Calculated properties

PBEsol run on tetragonal (P42/nmc) Hf0.5Zr0.5O2 with Sn on 6.25% of the cation sites, clamped to the polar phase's (111) plane at -2% biaxial strain, in its own lowest orientation, one quasi-random Hf15Zr15Sn2O64 cell (remark: the same calculation in r2SCAN+rVV10 missed its lab check; the tetragonal cell is distorted, and is tetragonal only on average) finished: direction-averaged clamped-strain static permittivity = 37.9, zero-frequency out-of-plane permittivity, strain-clamped, with the fourfold axis roughly 55° from the film normal = 45.5, minimum principal value of the static relative permittivity tensor at fixed strain = 17.2, intermediate principal component of the static permittivity tensor (clamped) = 36.4, largest principal static dielectric constant at fixed strain = 60.2
RPBE run on Cr diffusion along the (10-12)[1-210] symmetric tilt grain boundary in hcp Ru (remark: the same calculation in r2SCAN missed its lab check) finished: diffusion activation energy along [1-210], including any defect formation = 3.50 eV, diffusion activation energy along [10-1-1], including any defect formation = 3.86 eV
r2SCAN on HSE06 geometries run on cubic GaP, gold at the gallium position, charge -1, spin 1/2, about Cs symmetry, nucleus: P with 4 Ga at 2.35 to 2.37 Å, 3.84 Å from the atom with the most spin (remark: the isotropic part lacks core polarization) finished: isotropic ³¹P hyperfine coupling constant = 24.6 MHz, b(³¹P) (A∥ = a + 2b) = 7.54 MHz
rev-vdW-DF2 run on bond scission of adsorbed CFO that gives CO* and F* on platinum (111) finished: r(C···F) of the scissile bond in the transition structure = 1.70 Å, magnitude of the TS imaginary frequency with the slab atoms held fixed = 249 cm-1, net adsorbate charge at the transition state from Bader analysis = -0.38 e, ΔZPE‡ (forward) = -0.04 eV
LC-ωPBE-D3(BJ)/SMD//B3LYP-D4 run on wet-etch cleavage of the B–N linkage in B(NH2)2–NHB(NH2)2 by H3PO4 in aqueous solution, a cluster model for boron nitride, plus 3 explicit H2O, etchant conc. 1 M, proceeding associatively (remark: this method missed its lab check) finished: complexation free energy at 25 °C (reactant complex minus separated reactants) = -2.8 kJ mol⁻¹, relative Gibbs energy of TS1 (B-O bond forming and H transfer, 25 °C, separated reactants taken as zero) = 20.9 kJ mol⁻¹, Gibbs energy change from the separated reactants to the first intermediate (adduct) at 25 °C = -63.7 kJ mol⁻¹, Gibbs free energy of the second transition state (H transfer) relative to the separated reactants at 25 °C = -51.4 kJ mol⁻¹, second-intermediate free energy referenced to the free reactants (adduct, 25 °C) = -54.0 kJ mol⁻¹, ΔG‡ for H transfer via TS3 measured from the separated reactants at 25 °C = -47.2 kJ mol⁻¹
RPBE//r2SCAN+rVV10 run on Si(111) slab with F surface coverage of 10.4 atoms per square nanometre, built from the bare (2×2) surface with adatoms and rest atoms, reaction 1/2 F2(g) → F(surface), 1.53 nm² supercell (remark: r2SCAN+rVV10 missed its lab check on metals; a rebuilt layer, which a real surface needn't reach) finished: cumulative average reaction energy up to this coverage, starting from zero = -4.21 eV, average reaction energy from 7.8 per nm² to this coverage = -4.10 eV
rev-vdW-DF2 run on the reaction RuCl(CO)* → RuCl* + CO* on Al/Ru-terminated RuAl(110) (remark: this method missed its lab check; the barrier may be too low, as DFT didn't follow the whole path; an earlier saddle may be higher) finished: reaction barrier measured from the adsorbed reactant = 0.40 eV
transition-state theory with Eckart tunneling on ωB97M-V//ωB97X-D3(BJ) run on the gas-phase ligand exchange GeH4 + Al(CH3)2Cl → GeH3Cl + AlH(CH3)2 (remark: not checked against measurements) finished: decadic logarithm of the fraction of reactive collisions in the infinite-pressure limit at 100 °C = -18.8, decadic logarithm of the fraction of reactive collisions in the infinite-pressure limit at 200 °C = -15.6, decadic logarithm of the fraction of reactive collisions in the infinite-pressure limit at 300 °C = -13.6, decadic logarithm of the fraction of reactive collisions in the infinite-pressure limit at 400 °C = -12.1
HSE06 on r2SCAN+rVV10 geometries run on polar o-phase (Pca21) Hf0.5Zr0.5O2 (001) film with 6 layers of metal ions and vacuum on both sides, polar axis c, Hf and Zr in alternate planes, with 1 × (O²⁻ added on the positive face and O²⁻ taken off on the negative face) per 26 Å² cell, faces named by its polarization as cut (remark: not checked against measurements; the film left that phase as it relaxed, and what it became depends on the search; rough, as the bare film leaves this phase) finished: E(film with charges on its faces) − E(bare film), per charge pair = 0.000 eV
rev-vdW-DF2 run on CH2CHCC* + O* → CHCHCC* + OH* on Rh(100) (remark: this method missed its lab check) finished: E_act vs. separately adsorbed reactants = 1.34 eV
DD-PBE0 on HSE06 geometries run on bixbyite Y2O3, aluminum at the yttrium position neighboring hafnium at the yttrium position, charge 0, spin 1/2, on the Y site with 6 O at a mean 2.28 Å and the Y site with 6 O at a mean 2.28 Å, about C1 symmetry, nucleus: Hf with 6 O at 2.00 to 2.20 Å, part of the defect, 5.19 Å from the atom with the most spin (remark: hardly checked against measurements for such a metal; the isotropic part lacks core polarization) finished: Hf-177 isotropic HFCC = 13.0 MHz, ¹⁷⁷Hf anisotropic hyperfine parameter b (A∥ = a + 2b) = 0.19 MHz
transition-state theory with Eckart tunneling on PW6B95-D3(BJ)//ωB97X-D3(BJ) run on gas-phase protolysis Mo((CH3)3CN)2Cl2 + CH3OH → Mo((CH3)3CN)2(CH3O)Cl + HCl (remark: the same calculation in ωB97M-V missed its lab check on rates) finished: log10 rate constant (cm3 molecule-1 s-1, 100 °C, high-P limit) = -19.9, log10 rate constant (cm3 molecule-1 s-1, 200 °C, high-P limit) = -18.8, log10 rate constant (cm3 molecule-1 s-1, 300 °C, high-P limit) = -18.0, log10 rate constant (cm3 molecule-1 s-1, 400 °C, high-P limit) = -17.5
LC-ωPBE-D3(BJ)/SMD//B3LYP-D4 run on wet chemical oxidation of the Si-Sn bond in SiGeSn (cluster model SiH3-SnH3) by aqueous H2O2, 3 further explicit waters, etchant at 1 mol/L, a second alternative to the lowest path found, multistep oxidation (remark: this method missed its lab check) finished: overall free-energy barrier ΔG‡ (25 °C, largest climb from the reactants or any earlier minimum) = 151.8 kJ mol⁻¹
r2SCAN+rVV10 run on GaF3(01-12) at its fivefold site, reaction Ga(OiPr)* + F* + iPrOH(g) → Ga(OiPr)2* + HF(g) at a top Ga atom (originally bonded to 5 F), 2.01 nm² supercell (remark: not checked against measurements; a state may be metastable) finished: ΔE_uptake of the ligand = 0.39 eV
PBEsol on HSE06 geometries run on θ-Al2O3, magnesium at the aluminum position neighboring magnesium at the aluminum position, charge 0, spin 1, on the Al site with 6 O at a mean 1.93 Å and the Al site with 6 O at a mean 1.93 Å, about Ci symmetry, nucleus: Al with 4 O at 1.73 to 1.82 Å, 1.82 Å from the atom with the most spin, mean of 2 alike finished: ²⁷Al nuclear quadrupole coupling constant (NQCC) = 8.10 MHz, spin density integrated over the atom's Voronoi cell = -0.002 electrons
r2SCAN on HSE06 geometries run on 4H-SiC (P63mc, No. 186), boron at the silicon position neighboring vanadium at the silicon position, 4H polytype, charge -1, spin 1/2, on the hexagonal site of Si and the quasi-cubic site of Si, about C1 symmetry, nucleus: Si with 4 C at 1.86 to 1.89 Å, 3.09 Å from the atom with the most spin (remark: the isotropic part lacks core polarization) finished: isotropic ²⁹Si hyperfine parameter A_iso = -36.0 MHz, ²⁹Si anisotropic hyperfine parameter b (with A∥ = a + 2b) = -1.70 MHz